First-principles data

a-In–Ga–Zn–O with cation ratio In:Ga:Zn = 5:1:6, O atom (bonded to 2 In and 2 Zn; 3.63 Å from the defect) (the higher in coupling of 2 such) at an O vacancy (charge 0; the missing O was bonded to 2 In and 2 Zn; nearest metals Zn at 1.7 Å, In at 1.8 Å, In at 2.0 Å, Zn at 2.4 Å and Zn at 3.1 Å) by HSE06 on r2SCAN geometries (remark: such values missed their lab check; a learned potential made the glass) -> electric quadrupole coupling constant C_Q of the O-17 nucleus 3.09 MHz
a-In–Ga–Zn–O with cation ratio In:Ga:Zn = 2:1:3, O atom (bonded to 2 In and 2 Zn; 3.46 Å from the defect) at interstitial H (charge +1; as a hydroxyl; nearest metals Zn at 2.4 Å, Zn at 2.4 Å, In at 2.7 Å, In at 2.8 Å and In at 2.8 Å) by r²SCAN (remark: such values missed their lab check; a learned potential made the glass) -> electric quadrupole coupling constant C_Q of the O-17 nucleus -1.40 MHz, asymmetry parameter η of the electric field gradient tensor 0.86
amorphous In-Zn mixed oxide with a molar In-to-Zn ratio of 1:3, O atom (bonded to 2 In and 2 Zn; 3.05 Å from the defect) at an O vacancy (charge +2; the missing O was bonded to 1 In and 3 Zn; nearest metals Zn at 1.9 Å, In at 2.6 Å, Zn at 2.7 Å, Zn at 2.7 Å and Zn at 3.1 Å) by r²SCAN (remark: such values missed their lab check; a learned potential made the glass) -> electric quadrupole coupling constant C_Q of the O-17 nucleus -2.03 MHz, asymmetry parameter η of the electric field gradient tensor 0.62
low-density amorphous InGaZnO4 (5.24 g/cm³), O atom (bonded to 1 In and 2 Ga at 1.83 to 2.14 Å), quenched structure 4, no defects by r2SCAN with semicore states (remark: such values missed their lab check; a learned potential made the glass) -> electric quadrupole coupling constant C_Q of the O-17 nucleus 3.82 MHz
amorphous In-Ga-Zn oxide (In:Ga:Zn = 2:1:2), O atom (bonded to 3 In and 1 Zn; 3.77 Å from the defect) at interstitial H (charge -1; as a hydroxyl; nearest metals In at 2.6 Å, In at 2.6 Å, Zn at 2.7 Å, Zn at 2.8 Å and Zn at 3.0 Å) by LAK on r2SCAN geometries (remark: such values missed their lab check; a learned potential made the glass; it may ionize in a larger cell; metals trap two of the electrons, and in HSE06 such forms are almost never as stable as charge +1; includes a lasting rearrangement of the glass) -> electric quadrupole coupling constant C_Q of the O-17 nucleus -1.87 MHz
a-In–Ga–Zn–O with cation ratio In:Ga:Zn = 1:4:1, O atom (bonded to 2 Ga and 1 Zn; 2.72 Å from the defect) at interstitial H (charge -1; as H on metal; nearest metals Ga at 1.5 Å, Zn at 1.7 Å, Ga at 2.9 Å, Ga at 3.3 Å and Ga at 3.4 Å) by r²SCAN (remark: such values missed their lab check; a learned potential made the glass; usually not the lowest form at this charge) -> electric quadrupole coupling constant C_Q of the O-17 nucleus 5.44 MHz, asymmetry parameter η of the electric field gradient tensor 0.31
amorphous In-Ga mixed oxide with a molar In-to-Ga ratio of 1:1, O atom (bonded to 3 Ga; 2.87 Å from the defect) at an O vacancy holding one H (charge +1; as H on metal; the missing O was bonded to 2 In and 1 Ga; nearest metals Ga at 1.7 Å, In at 2.1 Å, In at 2.8 Å, Ga at 3.1 Å and Ga at 3.2 Å) by r²SCAN (remark: such values missed their lab check; a learned potential made the glass) -> electric quadrupole coupling constant C_Q of the O-17 nucleus 5.36 MHz, asymmetry parameter η of the electric field gradient tensor 0.51
amorphous-phase In2O3, O atom (bonded to 4 In; 3.91 Å from the defect) at an O vacancy (charge 0; the missing O was bonded to 4 In; nearest metals In at 1.6 Å, In at 2.1 Å, In at 2.1 Å and In at 2.7 Å) by r²SCAN (remark: such values missed their lab check; a learned potential made the glass; it may ionize in a larger cell; the sign means little, as η is near 1) -> electric quadrupole coupling constant C_Q of the O-17 nucleus -1.99 MHz, asymmetry parameter η of the electric field gradient tensor 0.92
amorphous In-Ga-Zn oxide (In:Ga:Zn = 2:1:1), O atom (neighbours Ga at 1.86 Å (which has 4 O), Ga at 1.94 Å (5 O), Ga at 2.13 Å (5 O), Zn at 2.17 Å (5 O); 3.79 Å from the defect) at an O vacancy holding one H (charge +1; as H on metal; the missing O was bonded to 1 In, 1 Ga and 2 Zn; nearest metals In at 1.9 Å, Zn at 2.0 Å, Zn at 2.1 Å, Ga at 2.2 Å and Ga at 3.6 Å) by LAK on r2SCAN geometries (remark: such values missed their lab check; a learned potential made the glass) -> electric quadrupole coupling constant C_Q of the O-17 nucleus 3.44 MHz, asymmetry parameter η of the electric field gradient tensor 0.34
a-In–Ga–Zn–O with cation ratio In:Ga:Zn = 3:1:2, O atom (bonded to 2 In and 1 Ga; 3.60 Å from the defect) at interstitial H (charge +1; as a hydroxyl; nearest metals Zn at 2.5 Å, In at 2.5 Å, Zn at 2.7 Å, In at 2.8 Å and Ga at 3.5 Å) by LAK on r2SCAN geometries (remark: such values missed their lab check; a learned potential made the glass; includes a lasting rearrangement of the glass) -> electric quadrupole coupling constant C_Q of the O-17 nucleus 4.89 MHz
amorphous Ga-Zn mixed oxide with a molar Ga-to-Zn ratio of 2:1, O atom (bonded to 3 Ga; 2.54 Å from the defect) at interstitial H (charge +1; as a hydroxyl; nearest metals Ga at 2.4 Å, Zn at 2.5 Å, Zn at 2.5 Å, Ga at 2.7 Å and Ga at 2.8 Å) by LAK on r2SCAN geometries (remark: such values missed their lab check; a learned potential made the glass) -> electric quadrupole coupling constant C_Q of the O-17 nucleus 5.62 MHz
a-In–Ga–Zn–O with cation ratio In:Ga:Zn = 3:1:1, O atom (bonded to 2 In and 1 Ga; 3.44 Å from the defect) at an O vacancy (charge 0; the missing O was bonded to 2 In and 2 Zn; nearest metals In at 1.7 Å, Zn at 2.1 Å, In at 2.2 Å, Zn at 2.6 Å and Ga at 3.2 Å) by LAK on r2SCAN geometries (remark: such values missed their lab check; a learned potential made the glass) -> electric quadrupole coupling constant C_Q of the O-17 nucleus 3.51 MHz
amorphous In-Zn mixed oxide with a molar In-to-Zn ratio of 1:1, O atom (bonded to 3 In and 1 Zn; 3.29 Å from the defect) at interstitial H (charge -1; as H on metal; nearest metals Zn at 1.8 Å, In at 1.9 Å, Zn at 2.0 Å, Zn at 3.0 Å and In at 3.1 Å) by HSE06 on r2SCAN geometries (remark: such values missed their lab check; a learned potential made the glass; it may ionize in a larger cell; usually not the lowest form at this charge) -> electric quadrupole coupling constant C_Q of the O-17 nucleus -2.38 MHz
amorphous In-Ga mixed oxide with a molar In-to-Ga ratio of 3:1, O atom (bonded to 4 In; 2.89 Å from the defect) at an O vacancy holding two H (charge 0; as two H on metals; the missing O was bonded to 2 In and 2 Ga; nearest metals Ga at 2.1 Å, In at 2.1 Å, Ga at 2.2 Å, In at 2.5 Å and Ga at 3.3 Å) by r²SCAN (remark: such values missed their lab check; a learned potential made the glass) -> electric quadrupole coupling constant C_Q of the O-17 nucleus 1.90 MHz, asymmetry parameter η of the electric field gradient tensor 0.53
amorphous In-Ga-Zn oxide (In:Ga:Zn = 10:1:1), O atom (bonded to 3 In and 1 Zn; 2.59 Å from the defect) at interstitial H (charge -1; as H on metal; nearest metals In at 2.0 Å, In at 2.0 Å, In at 2.5 Å, In at 3.0 Å and Zn at 3.1 Å) by HSE06 on r2SCAN geometries (remark: such values missed their lab check; a learned potential made the glass; usually not the lowest form at this charge) -> electric quadrupole coupling constant C_Q of the O-17 nucleus -2.72 MHz
amorphous-phase Ga2O3, O atom (bonded to 3 Ga; 2.47 Å from the defect) at an O vacancy (charge 0; the missing O was bonded to 3 Ga; nearest metals Ga at 1.6 Å, Ga at 1.6 Å, Ga at 3.0 Å, Ga at 3.1 Å and Ga at 3.8 Å) by HSE06 on r2SCAN geometries (remark: such values missed their lab check; a learned potential made the glass; the sign means little, as η is near 1) -> electric quadrupole coupling constant C_Q of the O-17 nucleus 5.33 MHz